Computed values

Task: estimate the HSE06@PBE result for the (010) surface plane of InGaAlSb₃ in Imm2 (8.9 Å film).
Answer: EA 3.74 eV

Task: estimate the PW91 result for the (110) surface plane of rocksalt AgCl in Fm3̄m (3.8 Å film) (remark: doubtful: it includes the strain energy of another functional's geometry).
Answer: surface energy 0.21 J/m²